Simulation summary

Compound	Space group	Theory	Hole density-of-states effective mass (HSE06) [m0]
monoclinic Ag$_{2}$In$_{2}$TeS$_{3}$	C2, no. 5	HSE06 with spin-orbit coupling where it matters, at 300 K	0.68